According to DFT-LDA, B substituting for Si in SiSSe (C2/m) (1 in 12) has a total magnetization of the cell of 0.964 Bohr magnetons and a largest atomic spin magnetic moment of 0.250 Bohr magnetons.
At the DFT (PBEsol) level, the (100) Sc4CS3 surface (I4/mmm) (t_film = 7.6 Å) shows a density of states within about 0.2 eV of the Fermi energy of 0.367 states/eV per atom.
According to r2SCAN meta-GGA, the neutral Co vacancy in Mg2Ir5CoB2 (P4/mbm) (relative to the pure elements, supercell of 40 atoms) has a formation energy of 1.44 eV.
According to DFT-LDA, a neutral As-on-Se antisite (site 1 of 2) in Sc5AsSe4 (Immm) (relative to the pure elements, supercell of 30 atoms) (remark: doubtful: it includes the strain energy of another functional's geometry) has a formation energy of 0.36 eV.